DFT results

At the DFT-PBE level, CuMnSb (I-4m2) (-1% biaxial strain in the (001) plane) shows an out-of-plane strain normal to (001) of 1.269 %.
According to DFT-PBE, PbCu2GeSe4 (I-4, tetragonal) (biaxially strained by -4.5% in the (001) plane) has an out-of-plane strain normal to (001) of 5.934 %.
According to DFT-PBEsol, tetragonal InLiO2 (biaxially strained by +2.4% in the (001) plane) has an out-of-plane strain normal to (001) of -3.259 %.
At the DFT-PBE level, high-temperature tetragonal NbPO5 (biaxially strained by -3% in the (001) plane) shows an out-of-plane strain normal to (001) of 5.194 %.
According to DFT-PBEsol, InAg2N2I (I-4m2, tetragonal) (biaxially strained by +1.5% in the (001) plane) has an out-of-plane strain normal to (001) of -1.445 %.
At the DFT-PBEsol level, PtCoFe6 (P4/mmm, tetragonal) (biaxially strained by -0.5% in the (001) plane) shows an out-of-plane strain normal to (001) of 0.668 %.
According to DFT-PBEsol, RuSrO3 (I4/mcm, tetragonal) (biaxially strained by +0.75% in the (001) plane) has an out-of-plane strain normal to (001) of -0.622 %.
According to DFT-PBE, NbVSr2O6 (P4/mmm, tetragonal) (biaxially strained by -0.75% in the (001) plane) has an out-of-plane strain normal to (001) of 0.447 %.
At the DFT-PBEsol level, NbPb2ScO6 (Amm2, orthorhombic) (biaxially strained by +1% in the (001) plane) shows an out-of-plane strain normal to (001) of -0.772 %.
At the DFT-PBEsol level, CoFeCeGe2 (I-4m2, tetragonal) (biaxially strained by -1% in the (001) plane) shows an out-of-plane strain normal to (001) of 0.963 %.
According to DFT-PBE, Pb2HfTiO6 (I4/m) (-0.75% biaxial strain in the (001) plane) has an out-of-plane strain normal to (001) of 0.611 %.
According to DFT-PBEsol, RuWO4 (P-421m, tetragonal) (biaxially strained by +2% in the (001) plane) has an out-of-plane strain normal to (001) of -1.955 %.
At the DFT-PBEsol level, ordered Hf0.5Zr0.5N (P4/mmm, tetragonal) (biaxially strained by -2% in the (001) plane) shows an out-of-plane strain normal to (001) of 0.859 %.
According to DFT-PBEsol, AgO (P42/mmc, tetragonal) (biaxially strained by +1.6% in the (001) plane) has an out-of-plane strain normal to (001) of -1.630 %.
According to DFT-PBEsol, ZnMgRb2F6 (P4/mmm, tetragonal) (biaxially strained by +1.5% in the (001) plane) has an out-of-plane strain normal to (001) of -1.124 %.
At the DFT-PBE level, Fe3Co2Ni (P4/mmm) (-3% biaxial strain in the (001) plane) shows an out-of-plane strain normal to (001) of 6.102 %.
At the DFT (r2SCAN) level, Al2Ru4NbTi (P4/mmm, tetragonal) (biaxially strained by +1% in the (001) plane) shows an out-of-plane strain normal to (001) of -0.767 %.
According to DFT-PBEsol, Bi2VSr (I4/mmm, tetragonal) (biaxially strained by -0.5% in the (001) plane) has an out-of-plane strain normal to (001) of 0.572 %.
At the DFT-PBEsol level, FeMnAs (P4/nmm, tetragonal) (biaxially strained by +1% in the (001) plane) shows an out-of-plane strain normal to (001) of -0.657 %.
At the DFT-PBEsol level, chalcopyrite InGaP2 (I-42d) (-3% biaxial strain in the (001) plane) shows an out-of-plane strain normal to (001) of 3.008 %.
At the DFT (LDA) level, CuAu-ordered InGaSb2 (P-4m2) (-0.5% biaxial strain in the (001) plane) shows an out-of-plane strain normal to (001) of 0.520 %.
At the DFT-PBE level, PbHfBa2O6 (P4/mmm, tetragonal) (biaxially strained by +3% in the (001) plane) shows an out-of-plane strain normal to (001) of -1.520 %.
According to DFT-PBEsol, anatase TiO2 (I41/amd, tetragonal) (biaxially strained by +3% in the (001) plane) has an out-of-plane strain normal to (001) of -3.919 %.
According to DFT-PBEsol, ordered W0.5Mo0.5O3 (P4/nmm, tetragonal) (biaxially strained by +1.5% in the (001) plane) has an out-of-plane strain normal to (001) of -1.220 %.